Calculated properties

Within rev-vdW-DF2, an ordered monolayer of the alcohol C4H10O (R-OH → RO* + ½ H2, R = butyl) on bare Co(0001) (4.76 molecules per nm², 1 per cell) (remark: not checked against measurements; uncertain by about 0.2 μB) is found to have a ΔM_spin of the FM slab upon adsorption of 0.0 μB per molecule.